First-principles data

| Crystal | Space group | System | Theory | Remark | VBM depth below vacuum [eV] |
|---|---|---|---|---|---|
| RaSb2O6(10-11) slab | P-31m | 11.0 Å film | HSEsol | - | 7.8 |
| CaFAt | - | Sb_{Ca} defect in a sheet, 1 in 8 | HISS | doubtful | 5.6 |
| ordered In0.2Ga0.8Sb(100) slab | I-4 | 19.6 Å film | DFT-r2SCAN | - | 4.7 |
| Na2Li2NpO5(010) slab | Cm | 4.5 Å film | DFT-HSE06 | - | 5.5 |